Computed values

When an O vacancy with added F near the interface of amorphous Al2O3 on amorphous SiO2 (0.6 Å into the amorphous Al2O3 from interface 1) is calculated with HISS (remark: one site in one model; a metastable level in HSE06; the glass itself may hold the carrier; includes a wider rearrangement of the stack; an unsure charge correction; the same calculation in HSE06 missed its lab check), the Et − Ev (+1/0), a-Al2O3 is 6.44 eV.
When the homogeneous gas-phase protolytic reaction between SiH(CH3)3 and CH3OH producing Si(CH3)3(OCH3) and H2 is calculated with transition-state theory with Eckart tunneling on ωB97M-V//ωB97X-D3(BJ) (remark: this method missed its lab check on rates), the log10 of the per-collision reaction probability at 100 °C in the high-pressure limit is -24.3, the log10 of the per-collision reaction probability at 200 °C in the high-pressure limit is -20.2, the log10 of the per-collision reaction probability at 300 °C in the high-pressure limit is -17.6 and the log10 of the per-collision reaction probability at 400 °C in the high-pressure limit is -15.7.
We ran rev-vdW-DF2 on r2SCAN+rVV10 geometries on one Mn atom on free-standing monolayer 1H-WS2 with a vacancy of one W and all its six S neighbours (remark: the same calculation in r2SCAN+rVV10 missed its lab check; the empty opening is metastable) and found that its binding energy at the most stable site, relative to the free atom (positive = bound) is 5.66 eV and its energy at the most stable site relative to an adatom on the pristine sheet is -5.22 eV.
When the band of the Si-O stretch of OH bonded to Si (mixed with the bend of OH bonded to Si; one mode per cell) at the reacting site after the step O-H* + Si(nPr)Cl3 → O-Si(nPr)Cl2* + HCl on amorphous SiO2 with 4.1 OH/nm² (1.5 nm² cell) is calculated with rev-vdW-DF2 (remark: one small patch, and a learned potential made the glass; the product may have lower forms), the mean bond distance of the stretching bonds is 1.641 Å.
We ran r2SCAN meta-GGA on an O atom (bonded to 1 In, 1 Ga and 1 Zn; 2.94 Å from the defect) at interstitial H (charge -1; as H on metal; nearest metals Zn at 1.7 Å, Ga at 1.8 Å, Ga at 3.0 Å, Zn at 3.3 Å and Ga at 3.3 Å) in melt-quenched amorphous InGaZnO4 (quench rate 3 K/ps) (remark: not checked against measurements; a learned potential made the glass; usually not the lowest form at this charge; includes a lasting rearrangement of the glass; without the cell's charged background, about 0.2 eV higher per unit of positive charge; with the core hole its sign may differ) and found that its O 1s XPS binding energy shift (initial-state approximation) referenced to the mean of all O sites in the defect-free film is -0.01 eV and its initial-state chemical shift of the O 1s XPS binding energy from the same atom's defect-free value is 0.20 eV.
We ran r2SCAN + Kubo-Greenwood on PBEsol geometries on chemical (antisite) disorder in Al3Ti (No. 139) (D022 structure, long-range order parameter 0.75, where 1 is ordered and 0 random, atoms at rest, averaged over directions) (remark: not checked against measurements) and found that its residual resistivity ρ0 is 158 μΩ-cm.
When an adlayer of Al(CH3) on Mo(111) (1.2 nm² cell) is calculated with rev-vdW-DF2 (remark: not checked against measurements), the ΔEf per adsorbate at 0.8 nm^-2 vs. Al(s), CH4(g), H2(g), mean is -1.15 eV, the ΔEf per adsorbate at 2.5 nm^-2 vs. Al(s), CH4(g), H2(g), mean is -1.24 eV, the ΔEf per adsorbate at 4.2 nm^-2 vs. Al(s), CH4(g), H2(g), mean is -1.23 eV, the ΔEf per adsorbate at 5.8 nm^-2 vs. Al(s), CH4(g), H2(g), mean is -1.12 eV, the ΔEf per adsorbate at 6.7 nm^-2 vs. Al(s), CH4(g), H2(g), mean is -1.09 eV and the ΔEf per adsorbate at 8.3 nm^-2 vs. Al(s), CH4(g), H2(g), mean is -0.90 eV.
We ran RPBE//r2SCAN+rVV10 on the reaction Zn* + 2 F* + pyridine(g) → Zn vacancy + ZnF2(py)(g) (py = pyridine) at a top Zn atom (originally bonded to 4 F and 1 O) on fluorinated wurtzite ZnO(10-10) with 11.9 F/nm² (1.34 nm² cell) (remark: not checked against measurements; the surface is metastable, as it has a lower form) and found that its overall ΔE per removed atom is 0.64 eV.
When PtSi (101) (No. 62) (outer planes as cut: Si/Si/Si/Si at depths of 0.0/0.7/1.5/2.2 Å, axes: 5.7 × 3.6 × 6.0 Å) is calculated with optB88-vdW//rev-vdW-DF2 (remark: not checked against measurements), the E_surf (at mid-range chemical potentials) is 2.02 J/m^2.
When amorphous indium gallium oxide (In:Ga = 2:1 in atomic ratio) with interstitial hydrogen (180-atom sample no. 3, Fermi level at the conduction band minimum, against ½H2) is calculated with HSE06 (relaxed in HSE06) (remark: a learned potential made the glass; not checked against measurements; includes a lasting rearrangement of the glass), the ΔEf of OH adjacent to two trapped electrons at its lowest-energy site (q = -1) is 0.22 eV.
When polar orthorhombic (Pca21) Hf0.5Zr0.5O2 with Sc on 6.25% of the cation sites and compensating vacancies on 1.56% of the O sites ((001) film at -3% biaxial strain, one quasi-random Hf15Zr15Sc2O63 cell, uniform polarization reversal with oxygen crossing the cation planes, through Pbcm) is calculated with r2SCAN meta-GGA (remark: the same calculation in r2SCAN+rVV10 missed its lab check; real films switch at far lower fields), the Ec,int from the path's maximum slope, forward direction is 19.4 MV/cm and the Ec,int from the path's maximum slope, backward direction is 18.8 MV/cm.
We ran r2SCAN meta-GGA on Ag solute atom at the [0001]-tilt Σ7 (21-30) symmetric GB in hexagonal close-packed Ru (substituting for Ru 2.7 Å from the boundary plane, one solute atom per 0.61 nm²) (remark: this method missed its lab check) and found that its ΔE_seg (bulk Ru substitutional reference, negative = exothermic segregation) is -0.76 eV.
When an O atom (bonded to 2 In and 2 Zn; 2.99 Å from the defect) at an O vacancy holding one H (charge +1; as H on metal; the missing O was bonded to 1 In, 1 Ga and 1 Zn; nearest metals Ga at 1.8 Å, Zn at 1.9 Å, In at 2.2 Å, In at 3.5 Å and Ga at 3.5 Å) in In-Ga-Zn oxide (amorphous, 2:1:2 metal atomic ratio) is calculated with LAK on r2SCAN geometries (remark: such values missed their lab check; a learned potential made the glass), the ¹⁷O quadrupole coupling constant (C_Q) is 3.43 MHz.
We ran r2SCAN meta-GGA on an excess Ru atom dissolved in porous OSG (SiCOH) at two methyl groups per three Si (charge +1, mean over cells' lowest sites) (remark: this method missed its lab check; the glass is a bond-switching model) and found that its shortest interatomic distance from Ru is 2.15 Å.
When Sc4Ir7Ge6 (No. 229) (r2SCAN structure) is calculated with r2SCAN + SOC + Boltzmann transport with a constant mean free path (remark: the same calculation in r2SCAN missed its lab check), the low-field ordinary Hall constant at 295 K (positive if hole-like) is -0.201 ×10⁻¹⁰ m³/C.
When the gas-phase dissociative ionization e⁻ + TaF(NH2) → Ta(NH2) + F⁺ + 2 e⁻ is calculated with B2GP-PLYP-D3(BJ)//ωB97X-D3(BJ) (remark: not checked against measurements; a ground state's spin is unsure; spin-contaminated), the thermochemical threshold at 0 K is 23.91 eV.
We ran transition-state theory on ωB97M-V//r2SCAN+rVV10 (no better than guessing on published processes) on the initial uptake of tricarbonyl(trimethylenemethane)ruthenium with no inhibitor on Si0.5Ge0.5(100)-(2×1), with one H on each dimer atom versus amorphous SiO2 with 4.1 OH per nm² (precursor at 10 Pa) (remark: r2SCAN+rVV10 missed its lab check on sticking probabilities; first steps on ideal surfaces, not a film's selectivity; one patch of a glass that a learned potential made; the limits are for a further step that takes 1 s or no time; the reference surface relaxed to a lower form; the slab has a lower form; this approach missed its lab check on selectivity; uptake on H-terminated SiGe is rough) and found that its log10[r_uptake(H-terminated SiGe)/r_uptake(SiO2)] at 350 °C (lower bound) is -8.6 and its upper bound on log10 of the uptake rate ratio of H-terminated SiGe to SiO2 at 350 °C is -5.8.
When Pb(C2H3O2)(H2O)3⁺ (aq) (roughly square pyramidal, singlet, ligand bound by 2 carboxyl O; ligand, in any protonation state: acetate) is calculated with ωB97M-V/SMD//B3LYP-D4 with no outer waters, the partial charge on Pb from IAO population analysis is 1.33 e, the intrinsic atomic orbital charge on the acetate ligand is -0.67 e, the mean IAO fragment charge per aquo ligand is 0.11 e and the intrinsic atomic orbital (IAO) charge of the most positive hydrogen is 0.427 e.
When the reaction [I]* + HfCp(NMe2)3 → NMe2* + [I]Hf(C5H5)(NMe2)2 (HfCp(NMe2)3 = (cyclopentadienyl)tris(dimethylamido)hafnium) at a full inhibitor layer of iodoethane (bound by EtI → C2H5* + I*; 1.7 per nm²) on amorphous HfO2 with 6.7 OH per nm² (1.19 nm² cell, gas at 10 Pa) is calculated with transition-state theory on optB88-vdW//r2SCAN+rVV10 (remark: not checked against measurements; from a constrained structure, not a true saddle; one patch of a glass that a learned potential made; other bonds change too; with estimated vibrations), the log₁₀ of the net reaction rate per surface site (s⁻¹) at 150 °C, side reactions ignored is -8.0, the log₁₀ of the net reaction rate per surface site (s⁻¹) at 250 °C, side reactions ignored is -7.8 and the log₁₀ of the net reaction rate per surface site (s⁻¹) at 350 °C, side reactions ignored is -7.7.
We ran B3LYP-D4/C-PCM on the second transition state in the aqueous cleavage of the Si-F bond of Si(SiH3)3-F (a cluster model of silicon after a halogen's etch) by water (helped by HF) (3 further explicit waters, etchant at 1 mol/L, associative path; at this point: Si-F breaks and H transfer) and found that its interatomic distance r(Si-F) for the bond to the departing group is 2.173 Å and its imag. freq. (abs. value) is 385 cm⁻¹.
We ran HSE06 ΔSCF on r2SCAN+rVV10 geometries on a Si atom (in C5H15N2Si; bonded to 2 N and C, and to N of the surface) of the adsorbed product of the step N-H* + SiMe2(NMe2)2 → N-SiMe(NMe2)2* + CH4 on β-Si3N4(0001) (6.0 NH2/nm², 6.0 NH/nm²) (coverage 0.67 per nm²) (remark: not checked against measurements; the product may have lower forms) and found that its Si 2p3/2 CLS w.r.t. Si coordinated to 2 N and 2 C in the free Me2Si(NMe2)2 molecule is -0.93 eV.
We ran ωB97M(2) with measured sublimation enthalpies and rev-vdW-DF2's formation energy of the solid on the overall reaction TiBr4(g) + 6 SiHCl3(g) = TiSi2(s) + 4 SiCl4(g) + 4 HBr(g) + 2 HCl(g) (remark: the same calculation in ωB97M-V missed its lab check) and found that its reaction enthalpy ΔH at T = 298 K is 4.11 eV.
We ran r2SCAN+rVV10 on Y-doped wurtzite Zn0.67Mg0.33O with Y on 4.17% of cation sites and charge-compensating vacancies on 2.08% of cation sites (stress-free, one quasi-random Zn29Mg16Y2O48 cell) and found that its effective coordination number around Zn is 4.0, its mean bond length at Zn sites is 1.971 Å, its effective coordination number around Mg is 4.0, its mean bond length at Mg sites is 1.969 Å, its effective coordination number around Y is 4.3 and its mean bond length at Y sites is 2.172 Å.
When electron-impact ion-pair formation from gas-phase PtF3 giving PtF2⁺ and F⁻ is calculated with r2SCAN-D4//ωB97X-D3(BJ) (remark: not checked against measurements), the thermochemical threshold at 0 K is 10.53 eV.
When a C atom (in C9H24HfN3; bonded to 2 H, N and C; one of 3 alike) of the adsorbed product of the step O-H* + Hf(NEtMe)4 → O-Hf(NEtMe)3* + HNEtMe on hydroxyl-covered (0001) face of alpha-Al2O3 bearing 15.3 bridged OH groups per square nanometre (coverage 0.73 per nm²) is calculated with r2SCAN+rVV10 (remark: the product may have lower forms), the d_min(C–H) is 1.09 Å, the d_max(C–H) is 1.10 Å, the C-N bond distance is 1.46 Å, the C-C bond distance is 1.53 Å and the height above the topmost non-hydrogen atom of the adsorbate-free surface is 3.7 Å.
When an N dangling bond (backed by two Si) (charge 0; spin moment 1 μB; 0.2 Å into the Si from the interface; nearest its centre are N at 0.0 Å, Si at 1.7 Å and Si at 1.7 Å) in a stack of nitrided SiO2/Si(110) is calculated with PBEsol on HSE06 geometries (remark: atoms' shifts narrowly missed their lab check; one small model of the interface; the defect has rebonded away from its first site), the initial-state Si 2p binding energy shift due to the defect, for a single atom 3.9 Å from the defect centre is -0.09 eV, the initial-state O 1s binding energy shift due to the defect, for a single atom 3.9 Å from the defect centre is -0.30 eV, the defect-induced chemical shift of the silicon 2p binding energy (initial state, one atom, lower-valued of 2 environments at 4.0 Å from the defect centre) is 0.00 eV and the initial-state Si 2p BE shift due to the defect for the atom with the higher of 2 distinct values 4.0 Å from its center is 0.07 eV.
We ran one-shot HSE06 on r2SCAN+rVV10 orbitals and geometries on a free-standing (110) film of 6 cation layers cut from tetragonal (P42/nmc) Hf0.5Zr0.5O2 (indexed on a 3.6 × 3.6 × 5.2 Å cell, Hf and Zr in alternate planes, with 1 H2O taken up on each face per 26 Å² cell) (remark: this method missed its lab check; it may have no barrier to the lower form; sensitive to the arrangement of H; only metastable; the k-mesh can miss a band edge) and found that its ionisation potential from the bulk valence band maximum averaged over the two faces is 7.90 eV.
We ran RPBE//rev-vdW-DF2 on *WOCl4 + *H → *WOCl3 + *HCl on W(110) (remark: this method puts whole depositions too far uphill) and found that its energy change of the surface reaction, each species adsorbed on its own is 0.78 eV.
When a surface Ir atom (bonded to 9 Ir, and to O of the adsorbate; 1.2 Å below the adsorbate-free surface's top heavy atom; one of 2 alike) beside intact adsorbed RuO4 on Ir(111)-(2×2) with 0.25 ML of O in fcc sites (coverage 0.98 per nm²) is calculated with r2SCAN+rVV10 (remark: a bond of the surface opens), the smallest bond length d(Ir–Ir) is 2.70 Å, the length of the longest iridium–iridium bond is 2.77 Å and the Ir–O bond length to the adsorbate is 1.96 Å.
We ran r2SCAN meta-GGA on an O atom (neighbours Ga at 1.86 Å (which has 4 O), Ga at 1.93 Å (5 O), Ga at 2.02 Å (5 O); 2.68 Å from the defect) at an O vacancy holding one H (charge 0; as H on metal; the missing O was bonded to 3 Ga; nearest metals Ga at 1.4 Å, Ga at 1.8 Å, Ga at 2.6 Å, Ga at 3.4 Å and Ga at 3.5 Å) in amorphous-phase Ga2O3 (remark: not checked against measurements; a learned potential made the glass; this form is never the stable one in HSE06) and found that its A_iso(¹⁷O) is -89.0 MHz, its smallest-magnitude principal component of the oxygen-17 hyperfine interaction is -65.0 MHz, its ¹⁷O hyperfine coupling Ayy (intermediate-magnitude principal value) is -66.0 MHz and its oxygen-17 principal hyperfine parameter A of largest magnitude is -136 MHz.
When NbI4 (Cmc21) is calculated with rev-vdW-DF2 (remark: not checked against measurements), the formation energy per atom (from solid Nb and I₂ gas) is -0.80 eV/atom.
When the B(Si)–C(i) complex in 4H-SiC (4H polytype, charge -1, on the Si site with 4 C at 1.88 to 1.89 Å, atom: C with 1 B at 1.48 Å and 2 C at 1.60 Å, part of the defect) is calculated with PBEsol ΔSCF on r2SCAN geometries (remark: such values missed their lab check), the C 1s BE shift referenced to the mean over C sites in the pristine host is -0.53 eV.